* zinc-blende AlP (space group F-43m, cubic), Ti(Al) defect: HSE06 hybrid DFT distance between Ti and its nearest neighbor P in the +1 charge state 2.38 angstrom, Ti displacement from the ideal lattice site, charge state +1 0.07 angstrom, distance between Ti and its nearest neighbor P in the 0 charge state 2.42 angstrom, Ti displacement from the ideal lattice site, charge state 0 0.06 angstrom, distance between Ti and its nearest neighbor P in the -1 charge state 2.45 angstrom, Ti displacement from the ideal lattice site, charge state -1 0.01 angstrom
* zinc-blende BP (space group F-43m, cubic), Ti(B) defect: r2SCAN meta-GGA distance between Ti and its nearest neighbor P in the +1 charge state 2.20 angstrom, Ti displacement from the ideal lattice site, charge state +1 0.87 angstrom, distance between Ti and its nearest neighbor P in the 0 charge state 2.20 angstrom, Ti displacement from the ideal lattice site, charge state 0 1.09 angstrom
* GaP, Ti(i) defect: r2SCAN meta-GGA distance between Ti and its nearest neighbor P in the +3 charge state 2.38 angstrom, distance between Ti and its nearest neighbor Ga in the +2 charge state 2.56 angstrom, distance between Ti and its nearest neighbor Ga in the +1 charge state 2.53 angstrom, distance between Ti and its nearest neighbor Ga in the 0 charge state 2.46 angstrom, distance between Ti and its nearest neighbor Ga in the -1 charge state 2.44 angstrom